## Al$_{2}$NP (P3m1, trigonal)
r²SCAN results
softest optical mode frequency at q = 0 (negative if unstable): 158.7 1/cm

## HfTaTi$_{2}$Si$_{4}$ (Pmmm, orthorhombic)
PET-MAD-S 1.6 (machine-learned potential) results
softest optical mode frequency at q = 0 (negative if unstable): -90.28 1/cm